Task: estimate the r²SCAN with spin–orbit coupling result for SnCa2 (space group Pnma, #62) (remark: The undoped crystal's own electrons and holes change the coefficient by 10 μV/K or more up to 10¹⁹ per cm³ at 600 K and up to 10²⁰ at 900 K, and the second set's often at heavier doping and lower temperature too. Those values, of which some even have their sign reversed, hang on the gap, and on giving electrons and holes the same relaxation time. r2SCAN usually makes a gap too narrow. HSE06 gives these bands a gap of 0.37 eV).
Answer: undoped Seebeck coefficient (a, 300 K) 423 μV/K, undoped Seebeck coefficient (a, 600 K) 226 μV/K, undoped Seebeck coefficient (a, 900 K) 144 μV/K, undoped Seebeck coefficient (b, 300 K) -557 μV/K, undoped Seebeck coefficient (b, 600 K) -357 μV/K and undoped Seebeck coefficient (b, 900 K) -284 μV/K

Task: estimate the r²SCAN+U result for Ni3Mg5O8 (space group R-3m, #166).
Answer: isochoric specific heat at 298 K 0.712 J/(g K)

Q: What does HSE give for Lu2CaO4 (space group Fd-3m, #227)?
A: The electronic permittivity is 3.34, the refractive index is 1.83, the birefringence is 0.000, the reflectance below the gap is 0.086 and the electronic polarisability is 11.0 Å³ per formula unit.

Q: What does r²SCAN+U give for FeVO4 (space group Cmcm) (at 600 K)?
A: The median free path (heat carriers) is 16 nm, the median speed (heat carriers) is 3.4 km/s and the median lifetime (heat carriers) is 4.0 ps.

Q: What does r²SCAN+U give for GaCoTeO6 (space group P42nm, #102)?
A: The volume is 10.0 Å³ per atom.

Task: estimate the r²SCAN+U and HSE06 result for WFeMn2O6 (space group P1, #1) (remark: signs depend on the cell's orientation).
Answer: piezoelectric stress coefficient (e31) -0.70 C/m², piezoelectric stress coefficient (e32) -0.87 C/m², piezoelectric stress coefficient (e33) -1.29 C/m², piezoelectric stress coefficient (e34) -0.13 C/m², piezoelectric stress coefficient (e35) -0.15 C/m² and piezoelectric stress coefficient (e36) 0.10 C/m²

Q: What does r²SCAN and r²SCAN+rVV10 give for AgAuAl2Te4 (space group I-42m) (remark: signs depend on the cell's orientation)?
A: The Pockels coefficient (r41) is 4.57 pm/V and the Pockels coefficient (r63) is 3.95 pm/V.

Q: What does r²SCAN+rVV10 give for Ba2ZnSb2 (space group Cmc21) (at 300 K)?
A: The median speed (heat carriers along the best direction) is 1.5 km/s and the median lifetime (heat carriers along the best direction) is 8.9 ps.

Task: estimate the HSE06 with spin–orbit coupling result for holes in BiI3 (space group P-31m, #162).
Answer: Seebeck coefficient at 600 K (doping 1e+18 per cm³) 704 μV/K, Seebeck coefficient at 600 K (doping 1e+19 per cm³) 506 μV/K, Seebeck coefficient at 600 K (doping 1e+20 per cm³) 313 μV/K and Seebeck coefficient at 600 K (doping 1e+21 per cm³) 138 μV/K

Task: estimate the r²SCAN+rVV10 result for SnHgTl2Se4 (space group I-42m, #121).
Answer: highest phonon frequency 248 cm-1, highest longitudinal phonon frequency at gamma 248 cm-1, mean phonon frequency 96 cm-1, Debye temperature of the mean phonon frequency 184 K, widest phonon gap 30 cm-1 and zero point energy 17.8 meV/atom

Q: What does r²SCAN give for Cu8BaAs4 (space group I4/m, #87)?
A: The nearest neighbours (Cu–As) is 2.40 Å and the nearest neighbours (Ba–As) is 3.43 Å.

Q: What does r²SCAN with spin–orbit coupling give for free carriers (electrons) in MgCaSrSbP (space group Cmc21, #36)?
A: The Seebeck coefficient at 300 K (doping 1e+18 per cm³) is -404 μV/K, the Seebeck coefficient at 300 K (doping 1e+19 per cm³) is -214 μV/K, the Seebeck coefficient at 300 K (doping 1e+20 per cm³) is -70 μV/K and the Seebeck coefficient at 300 K (doping 1e+21 per cm³) is -28 μV/K.